| Formula | Symmetry | Functional | Wire-grid PER at 193 nm [dB] | Wire grid polarizer transmission (193 nm) [%] |
|---|---|---|---|---|
| rhombohedral Cr₃V₃Si₂ | #155 | Meep, on r2SCAN | 19.6 | 30 |
| monoclinic Gd₅S₇ | #12 | Meep, on r2SCAN+rVV10 | 30.0 | 27 |
| Mg3Ag7Ga2 | I4/mmm | Meep, on r2SCAN | 5.4 | 19 |
| Ba4UN4 | C2/m | Meep, on r2SCAN | 21.5 | 29 |
| tetragonal Bi₃HgLi₄ | #123 | Meep, on r2SCAN+rVV10 | 12.5 | 28 |
| Pb5V3O12 | P63/m | Meep, on r2SCAN with the gap of HSE06 | 36.0 | 21 |
| monoclinic FeNa₂F₅ | #15 | Meep, on r2SCAN+U with the gap of HSE06 | 8.5 | 53 |
| monoclinic V₂HfO₆ | #12 | Meep, on r2SCAN+U with the gap of HSE06 | 29.6 | 22 |